Simulation summary

1. amorphous phase of In-Ga-Zn-O with 1:4:1 cation stoichiometry, O atom (neighbours Ga at 1.91 Å (which has 4 O), Ga at 2.16 Å (5 O), In at 2.21 Å (5 O), In at 2.23 Å (6 O); 3.27 Å from the defect) at an O vacancy (charge +1; the missing O was bonded to 1 In, 2 Ga and 1 Zn; nearest metals In at 2.1 Å, Ga at 2.4 Å, Zn at 2.6 Å, Ga at 2.8 Å and Zn at 3.2 Å): r²SCAN (remark: not checked against measurements; a learned potential made the glass; this form is never the stable one in HSE06) ¹⁷O isotropic hfcc -93.0 MHz, oxygen-17 principal hyperfine parameter A of smallest magnitude -73.0 MHz, ¹⁷O HFC tensor principal value of intermediate magnitude -74.0 MHz, largest-magnitude principal value of the ¹⁷O hyperfine tensor -132 MHz